Simulation summary

trigonal Cs₃SnPb₂I₉ (space group P3̄m1, No. 164)
functional: r2SCAN
remark: doubtful: the cell and its end members may not have kept one structure
formation energy referenced to the Pm3̄m phases of CsSnI₃ and CsPbI₃: 1.060 meV atom⁻¹